First-principles data

| formula | symmetry | case | method | lattice parameter along the a axis [Å] | lattice constant b [Å] | c [Å] | D_calc [g/cc] | nearest-neighbor distance averaged over all atoms [Å] | shortest Ca–neighbor distance in the first coordination shell [Å] |
|---|---|---|---|---|---|---|---|---|---|
| CaTiCd4Sb4 | P2/m | ε_[010] = -1.2%, uniaxial | PBEsol | 7.230 | 4.663 | 7.673 | 6.578 | 2.888 | 3.153 |